First-principles data

Y$_{3}$Sc$_{4}$N$_{7}$ (No. 12), C2/m ordering, 52% unlike pairs | LAK (remark: doubtful: it includes the strain energy of another functional's geometry) | formation energy: -1.95 eV per atom
Zn4S2SeTe (P3m1), P3m1 order with 30% unlike pairs | LDA (remark: doubtful: it includes the strain energy of another functional's geometry) | formation energy: -0.62 eV per atom
NbTaGa$_{6}$ (No. 12) | r²SCAN (remark: doubtful: it includes the strain energy of another functional's geometry) | formation energy: -0.30 eV per atom
gallium nitride (GaN) (No. 194) | GGA-PBE | formation energy: 0.15 eV per atom [expt.: GaN (P63mc): formation enthalpy -37.7 kcal/mol (standard heat of formation extracted from N2 equilibrium pressure curve, equilibrium N2 pressure)]
Bi2OSeTe (R3m) | SevenNet-0 (machine-learned potential) (remark: doubtful: it includes the strain energy of another functional's geometry) | formation energy: -0.47 eV per atom
ScBN$_{2}$ (No. 59) | PET-OMat-S (machine-learned potential) (remark: doubtful: it includes the strain energy of another functional's geometry) | formation energy: -0.87 eV per atom
Ti$_{3}$Ta$_{3}$Al$_{2}$C$_{4}$ (No. 164) | LAK (remark: doubtful: it includes the strain energy of another functional's geometry) | formation energy: -0.79 eV per atom
In$_{2}$Al$_{2}$As$_{2}$SbP (No. 1), P1 ordering, 56% unlike pairs | LAK (remark: doubtful: it includes the strain energy of another functional's geometry) | formation energy: -0.44 eV per atom
Zn$_{4}$SiIBr$_{3}$ (No. 215) | PET-OMat-S (machine-learned potential) | formation energy: -0.13 eV per atom
lutetium monoselenide (LuSe) (No. 186) | r²SCAN (remark: doubtful: it includes the strain energy of another functional's geometry) | formation energy: -1.35 eV per atom
Pd$_{3}$NiGe$_{2}$Si$_{2}$ (No. 6) | GGA-PBEsol | formation energy: -0.53 eV per atom
Y$_{2}$GaP$_{3}$ (No. 187) | PET-OMat-S (machine-learned potential) | formation energy: -0.87 eV per atom
Ca$_{4}$GaSb (No. 166) | GGA-PBEsol | formation energy: -0.58 eV per atom
Dy2Gd2Ni13B4 (Cmmm) | PBE+U | formation energy: -0.37 eV per atom
Hf$_{2}$Si$_{3}$C$_{4}$Ge (No. 160) | rev-vdW-DF2 | formation energy: -0.06 eV per atom
AgPbSn (No. 69) | r²SCAN | formation energy: 0.08 eV per atom
high-temperature clinoenstatite (MgSiO3) (C2/c) | LDA | formation energy: -3.20 eV per atom [expt.: MgSiO3 (enstatite, Pbca): formation enthalpy -1549 kJ/mol (298 K)]
Zr$_{4}$O$_{7}$Te (No. 25) | GGA-PBEsol | formation energy: -3.04 eV per atom
ThNi$_{2}$Ge$_{2}$ (No. 129) | r²SCAN | formation energy: -0.74 eV per atom
Sn$_{2}$GeSiO$_{8}$ (No. 35) | r²SCAN | formation energy: -2.03 eV per atom
AlBNP (No. 187) | r2SCAN+D3(BJ) | formation energy: -0.55 eV per atom
RuCoNi (No. 107) | SCAN (remark: doubtful: it includes the strain energy of another functional's geometry) | formation energy: 0.18 eV per atom
In$_{2}$Y$_{3}$Al$_{3}$N$_{8}$ (No. 6) | LDA (remark: doubtful: it includes the strain energy of another functional's geometry) | formation energy: -1.24 eV per atom
zinc silicon phosphide (ZnSiP$_{2}$) (No. 156) | rVV10 | formation energy: -0.19 eV per atom [expt.: ZnSiP2 (I-42d): formation enthalpy -123.9 kJ/mol]